Calculated properties

Task: estimate the DFT (r2SCAN) result for potassium dithioferrate (KFeS2) in C2/c.
Answer: shear elastic modulus 15 GPa and E 38 GPa